First-principles data

SnHfO3 in Pm-3m; TPSS; hole conductivity effective mass (directional harmonic mean) 0.385 m_0
NaKTaNbO6 in No. 146; optB86b-vdW (remark: doubtful); hole conductivity effective mass (directional harmonic mean) 1.956 m_0
stannite Cu2ZnGeS4 in I-42m; GGA-PBEsol; hole conductivity effective mass (directional harmonic mean) 0.249 m_0; G_H 36.10 GPa; E_Hill 95.01 GPa; single-crystal elastic constant C11 115.3 GPa; single-crystal elastic constant C12 71.39 GPa
GaAl3As3Sb in No. 8, under +3% shear between [001] and [010]; LDA; hole conductivity effective mass (directional harmonic mean) 0.178 m_0; energy difference ΔE with respect to the unstrained lattice 2.791 meV/atom; shearing stress 1.252 GPa
WMoO6 in No. 38; RPBE (remark: doubtful); hole conductivity effective mass (directional harmonic mean) 1.829 m_0
CsRbSbTlCl6 in No. 216; GGA-PBEsol; hole conductivity effective mass (directional harmonic mean) 0.120 m_0
InSe, 2D slab; LDA; hole conductivity effective mass (directional harmonic mean) 3.396 m_0
SnBrI, sheet; r²SCAN; hole conductivity effective mass (directional harmonic mean) 1.084 m_0
Al2SeS, 2D slab; revPBE (remark: doubtful); hole conductivity effective mass (directional harmonic mean) 2.649 m_0
SrAl2TiO6 in I-42m; GGA-PBEsol; hole conductivity effective mass (directional harmonic mean) 1.008 m_0
LiSbSe2 in No. 156; TPSS; hole conductivity effective mass (directional harmonic mean) 0.080 m_0
ScInAl2O6 in P-3m1; GGA-PBEsol; hole conductivity effective mass (directional harmonic mean) 1.553 m_0; G_H 97.21 GPa; E_Hill 251.2 GPa; single-crystal elastic constant C11 311.6 GPa; single-crystal elastic constant C12 150.3 GPa